First-principles data

formula; system; functional; remark; defect-induced band shift relative to the Fermi level in cation plane 1 [eV]; defect-induced band shift relative to the Fermi level in cation plane 2 [eV]; defect-induced band shift relative to the Fermi level in cation plane 3 [eV]; defect-induced band shift relative to the Fermi level in cation plane 4 [eV]; defect-induced band shift relative to the Fermi level in cation plane 5 [eV]; defect-induced band shift relative to the Fermi level in cation plane 6 [eV]
TiN/Al0.67Sc0.33N/TiN stack in short circuit ((0001)-oriented wurtzite film, Ti-terminated (111) electrodes); 8 cation planes thick, ordered alloy with zigzag chains of the rarer cation, rock-salt TiN strained to fit the film, abrupt single-domain model, polarized from bottom to top, with one N vacancy in the layer of cation plane 6 from the bottom, one per 55 Å², neutral cell, planes counted from the interface that the polarization points away from; r²SCAN+rVV10; "not checked against measurements; the electrode is strained by up to 5.6%"; -0.06; -0.23; -0.41; -0.60; -0.78; -0.96
a shorted capacitor of wurtzite Al0.67Sc0.33N (0001) between Pt(111) electrodes; 8 cation planes thick, ordered alloy with zigzag chains of the rarer cation, fcc Pt strained to fit the film, abrupt single-domain model, polarized from bottom to top, with one added H atom in the layer of cation plane 3 from the bottom, one per 55 Å², neutral cell, planes counted from the interface that the polarization points away from; r²SCAN+rVV10; not checked against measurements; -0.23; -0.35; -0.74; -0.54; -0.45; -0.32
short-circuited Al(111)/wurtzite AlN(0001)/Al(111) capacitor; 8 cation planes thick, fcc Al strained to fit the film, abrupt single-domain model, polarized from bottom to top, with one N vacancy in the outermost layer at the top interface, one per 58 Å², neutral cell, planes counted from the interface that the polarization points away from; r²SCAN+rVV10; "not checked against measurements; an electrode reconstructed"; -0.02; -0.04; -0.04; -0.06; -0.08; -0.11
short-circuited W(110)/wurtzite AlN(0001)/W(110) capacitor; 8 cation planes thick, bcc W strained to fit the film, abrupt single-domain model, polarized from bottom to top, with one N vacancy in the layer of cation plane 7 from the bottom, one per 42 Å², neutral cell, planes counted from the interface that the polarization points away from; r²SCAN+rVV10; not checked against measurements; -0.05; -0.24; -0.45; -0.65; -0.86; -1.06
orthorhombic (Pca2_1) Hf0.5Zr0.5O2(001) ferroelectric capacitor with Cu(111) electrodes at zero bias; 8 cation planes thick, ordered alloy, fcc Cu strained to fit the film, abrupt single-domain model, polarization counted from cubic fluorite, polarized from bottom to top, with one O moved from the film's outermost layer into the electrode at the bottom interface, one per 79 Å², neutral cell, planes counted from the interface that the polarization points away from; r²SCAN+rVV10; "not checked against measurements; the moved atom left the layer that it was put in"; 0.11; 0.18; 0.15; 0.12; 0.09; 0.06
polar o-phase (Pca21) Hf0.5Zr0.5O2 (111) layer between two grounded Rh (111) contacts; 6 cation planes thick, ordered alloy, fcc Rh strained to fit the film, abrupt single-domain model, polarization counted from cubic fluorite, polarized from bottom to top, with one O vacancy just above cation plane 1 from the bottom (by its place in the cubic fluorite), on a site that is threefold in the bulk, one per 45 Å², neutral cell, planes counted from the interface that the polarization points away from; r²SCAN+rVV10; "not checked against measurements; the vacancy moved to another sort of site, and these values are for that one"; -0.08; -0.18; -0.14; -0.09; -0.05; -0.02